Computed values

TlAuI2 (R-3m) by r2SCAN+rVV10 -> enthalpy of formation -0.28 eV/atom
YScSe3 (Cmcm) by r2SCAN+D4 -> enthalpy of formation -2.08 eV/atom